| crystal | space group | functional | electron Frohlich coupling | electron polaron binding [meV] | electron polaron mass [m_e] | hole Frohlich coupling | hole polaron binding [meV] | hole polaron mass [m_e] |
|---|---|---|---|---|---|---|---|---|
| Ru2As3P | Pm | DFT (r2SCAN) | 0.342 | 13 | 0.80 | 0.209 | 7.8 | 0.29 |